Computed values

ordered In0.2Al0.8Sb (space group R3m, rhombohedral) was studied in MACE-MPA-0 (machine-learned potential), where its lowest optical phonon frequency at Γ (imaginary shown as negative) equals 31.15 cm-1. Within rigid-ion Morse (force field), rutile SnO2 (space group P4_2/mnm, tetragonal) (+1.2% biaxial strain in the (110) plane) is found to have a lowest optical phonon frequency at Γ (imaginary shown as negative) of 169.0 cm-1. PbPtS4 (space group P-3m1, trigonal) was studied in optB88-vdW, where its lowest optical phonon frequency at Γ (imaginary shown as negative) equals 28.40 cm-1. Pt2CdSe3 (space group P-3m1, trigonal) was studied in PET-OMat-S (machine-learned potential), where its lowest optical phonon frequency at Γ (imaginary shown as negative) equals 66.75 cm-1. Within PBEsol, MgSnO3 (space group Pm-3m) is found to have a lowest optical phonon frequency at Γ (imaginary shown as negative) of -250.0 cm-1. ordered TiPdGe0.5Si0.5 (space group Pmn2_1, orthorhombic) was studied in SevenNet-0 (machine-learned potential), where its lowest optical phonon frequency at Γ (imaginary shown as negative) equals 69.94 cm-1. LaYAl2O6 (space group P-3m1, trigonal) was studied in MACE-MPA-0 (machine-learned potential), where its lowest optical phonon frequency at Γ (imaginary shown as negative) equals 98.60 cm-1. Within PBE, ordered Sc0.5Ga0.5N (space group P3m1, trigonal) (+2% biaxial strain in the (11-20) plane) is found to have a lowest optical phonon frequency at Γ (imaginary shown as negative) of 138.9 cm-1, an average high-frequency dielectric constant of 6.676 and a zero-frequency electronic refractive index (directional average) of 2.584. Within GFN1-xTB (tight binding), PtS2 (space group P-3m1, trigonal) (+2% biaxial strain in the (0001) plane) is found to have a lowest optical phonon frequency at Γ (imaginary shown as negative) of -197.9 cm-1. LiCaGaAs2 (space group P3m1, trigonal) (-3.6% biaxial strain in the (0001) plane) was studied in PBEsol, where its lowest optical phonon frequency at Γ (imaginary shown as negative) equals 85.21 cm-1. La2ZnTiO6 (space group Fm-3m, cubic) was studied in SevenNet-0 (machine-learned potential), where its lowest optical phonon frequency at Γ (imaginary shown as negative) equals -244.6 cm-1. Within MACE-MPA-0 (machine-learned potential), Al2GeSiO7 (space group Cm, monoclinic) is found to have a lowest optical phonon frequency at Γ (imaginary shown as negative) of 43.78 cm-1. Within LDA, GaBPSb (space group P3m1, trigonal) (+1.6% biaxial strain in the (10-10) plane, other dimensions held) is found to have a lowest optical phonon frequency at Γ (imaginary shown as negative) of 78.01 cm-1. PtCu5 (space group Pmmm, orthorhombic) was studied in PET-OMat-S (machine-learned potential), where its lowest optical phonon frequency at Γ (imaginary shown as negative) equals 67.37 cm-1. WMoO6 (space group Amm2) (+2% biaxial strain in the (001) plane) was studied in r2SCAN, where its lowest optical phonon frequency at Γ (imaginary shown as negative) equals -177.4 cm-1. Within MACE-MPA-0 (machine-learned potential), ordered Sn0.5Ge0.5S (space group R-3m, rhombohedral) is found to have a lowest optical phonon frequency at Γ (imaginary shown as negative) of -56.00 cm-1. RbBr2Cl (space group P4/mmm, tetragonal) was studied in PET-MAD-S 1.6 (machine-learned potential), where its lowest optical phonon frequency at Γ (imaginary shown as negative) equals -25.55 cm-1. CsCl-type AlPd (+1.6% uniaxial strain along [110], other dimensions held) was studied in PBE, where its lowest optical phonon frequency at Γ (imaginary shown as negative) equals 205.7 cm-1. Within SevenNet-0 (machine-learned potential), La2ScAlO6 (space group P4/mmm, tetragonal) is found to have a lowest optical phonon frequency at Γ (imaginary shown as negative) of -104.2 cm-1. C15 Laves phase BaPd2 was studied in PBE, where its lowest optical phonon frequency at Γ (imaginary shown as negative) equals 81.34 cm-1. Within r2SCAN, a sheet of Sn2ZnO3 (remark: doubtful: it relaxed to a cell whose proportions differ from the given one's by over 8%) is found to have a lowest optical phonon frequency at Γ (imaginary shown as negative) of 37.47 cm-1. Within rev-vdW-DF2, 2H-WTe2 (space group P6_3/mmc, hexagonal) is found to have a lowest optical phonon frequency at Γ (imaginary shown as negative) of 22.69 cm-1. SrPd2As2 (space group I4/mmm, tetragonal) (at 2 GPa) was studied in PET-MAD-S 1.6 (machine-learned potential), where its lowest optical phonon frequency at Γ (imaginary shown as negative) equals 26.58 cm-1. ordered W0.5Mo0.5Ru3 (space group P-6m2, hexagonal) was studied in PET-OMAD-S (machine-learned potential), where its lowest optical phonon frequency at Γ (imaginary shown as negative) equals 92.61 cm-1. Within PBE, MgZn3O4 (space group P3m1) (-3% uniaxial strain along [0001], other dimensions held) is found to have a lowest optical phonon frequency at Γ (imaginary shown as negative) of 72.49 cm-1. TaSbO5 (space group Pmc2_1, orthorhombic) was studied in PET-OMat-S (machine-learned potential), where its lowest optical phonon frequency at Γ (imaginary shown as negative) equals 22.60 cm-1. Within LDA, La2GeBr2 (space group R-3m, rhombohedral) is found to have a lowest optical phonon frequency at Γ (imaginary shown as negative) of 69.19 cm-1. Al2NP (space group R3m, rhombohedral) (+1.2% biaxial strain in the (0001) plane) was studied in vdW-DF-cx, where its lowest optical phonon frequency at Γ (imaginary shown as negative) equals 146.8 cm-1. HfZrMo2O8 (space group C222) was studied in MACE-MPA-0 (machine-learned potential), where its lowest optical phonon frequency at Γ (imaginary shown as negative) equals 100.9 cm-1. cubic SrTiO3 was studied in PBEsol (remark: doubtful), where its lowest optical phonon frequency at Γ (imaginary shown as negative) equals -70.00 cm-1. Within MACE-MPA-0 (machine-learned potential), MgV4O8 (space group F-43m, cubic) is found to have a lowest optical phonon frequency at Γ (imaginary shown as negative) of -355.9 cm-1. Gd2GaAlO6 (space group Cm) was studied in MACE-MPA-0 (machine-learned potential), where its lowest optical phonon frequency at Γ (imaginary shown as negative) equals 105.4 cm-1.